First-principles data

formula & symmetry & functional & result \\
\hline
Yb4OCl6 & P6_3mc, no. 186 & r2SCAN shifted to the HSE06 gap+SOC & calculated onset energy in excess of the band gap Eg 0.53 eV; photon energy hν at the 10 per micron onset of direct absorption 3.28 eV; direct absorption coefficient at 589 nm 0.00 per μm; theoretical maximum power conversion efficiency of a 0.5 μm thick solar cell from direct absorption 5.3 % \\
Ba2PaAs3 & C2/m, no. 12 & r2SCAN meta-GGA & non-SOC r2SCAN band gap 0.94 eV \\
CuRuO(AsO4) & P-1, no. 2 & r2SCAN meta-GGA & C45 3.0 GPa; C46 4.4 GPa; C56 8.1 GPa \\
V6WFe5 & Immm, no. 71 & r2SCAN meta-GGA & magnetic moment at the W site 0.47 μ_B \\
Ag6AuF12 & P-1, no. 2 & r2SCAN meta-GGA & total magnetic moment per atom 0.05 μB/atom \\
SrPdCuAl5 & Imm2 & r2SCAN meta-GGA & Bader volume averaged over Sr sites 18.8 Å³; Bader volume averaged over Pd sites 34.1 Å³; Bader volume averaged over Cu sites 27.4 Å³; Bader volume averaged over Al sites 13.3 Å³ \\
K2AgSb & Cmcm, no. 63 & r2SCAN+rVV10 & Bader volume averaged over K sites 24.1 Å³; Bader volume averaged over Ag sites 34.1 Å³; Bader volume averaged over Sb sites 51.0 Å³ \\
BaAgIn2 & R-3m, no. 166 & r2SCAN meta-GGA & hyperbolic bandwidth 0.00 eV; average interband ε₂ between 800 and 2500 nm 24 \\
ordered Cs0.5K0.5NaSe & P4mm, no. 99 & r2SCAN+rVV10 & electron effective mass mn* (density of states) 0.28 m0; effective conduction band density of states (300 K) 3.6e+18 cm^-3; energy separation to the next conduction band 0.96 eV; valence-band hole effective mass 1.9 m0; mdh* 3.1 m0; effective valence band density of states (300 K) 1.4e+20 cm^-3 \\
Mn2Rh3Ge & P-3m1, no. 164 & r2SCAN meta-GGA & minimum manganese–rhodium bond distance d_min 2.60 Å; minimum rhodium–germanium bond distance d_min 2.60 Å \\
CdAsP & I2_12_12_1, no. 24 & r2SCAN meta-GGA & mean atomic volume 23.9 Å³ per atom \\
Cu2MnZr8(PO4)12 & P-1, no. 2 & r2SCAN+U & total magnetic moment per atom 0.07 μB/atom \\
K4Pu3TiSe8 & R-3m, no. 166 & r2SCAN+rVV10 & net magnetization 0.41 T \\
Zr4Ru5Ga & P4/mmm, no. 123 & r2SCAN meta-GGA & bulk modulus K 196 GPa \\
cadmium titanate & Pnma, no. 62 & r2SCAN+SOC & SOC-induced valence-band spin splitting 0.00 meV; valence-band spin-splitting coefficient α 0.00 eV Å; SOC-induced conduction-band spin splitting 0.00 meV; spin-splitting parameter α of the conduction band 0.00 eV Å \\
Zr8C3ON3 & R-3m & r2SCAN meta-GGA & C-site Vzz 0.30 ×10²¹ V/m²; C-site field-gradient asymmetry parameter 0.19; O-site Vzz 0.91 ×10²¹ V/m²; O-site field-gradient asymmetry parameter 0.00; magnitude of the O quadrupole coupling constant 0.561 MHz; highest nuclear quadrupole resonance frequency of oxygen 0.168 MHz \\
Yb4Mg3H14 & P-62m & r2SCAN meta-GGA & occupation n_5d per Yb atom 1.8; occupied Yb 5d band centre relative to the VBM -4.95 eV; occupation n_4f per Yb atom 13.8; occupied Yb 4f band centre relative to the VBM -0.13 eV; occupation n_1s per H atom 1.3; occupied H 1s band centre relative to the VBM -5.22 eV \\
Y4Ru3Rh & P4/mmm, no. 123 & r2SCAN meta-GGA & colour parameter L* 72; CIE a* 2; b* 9; C* 9 \\
Ru5Rh & Cm, no. 8 & r2SCAN meta-GGA & bulk modulus K 330 GPa \\
LaAg2Al4Si & P4/nmm & r2SCAN meta-GGA & volume-normalized absorption cross section of a small nanosphere in water (400–700 nm) 12 μm²/μm³; volume-normalized absorption cross section of a small nanosphere in water (700–1350 nm) 5.3 μm²/μm³ \\
Zn3Al4Cr2O12 & C2/m, no. 12 & r2SCAN+U & C46 -25.7 GPa \\
WMnCo2 & P4/mmm, no. 123 & r2SCAN meta-GGA & total magnetic moment per atom 1.69 μB/atom \\
Hf2VNi9 & P4/mmm, no. 123 & r2SCAN meta-GGA & V-projected spin moment magnitude from a calculation with spin-orbit coupling 1.13 μ_B; total spin moment M_spin with spin–orbit coupling (SOC) 1.29 μB per formula unit \\
Sr2PtSn2 & C2/m, no. 12 & r2SCAN meta-GGA & real permittivity ε′ at 633 nm 3.7; imaginary dielectric function ε2(633 nm) 13 \\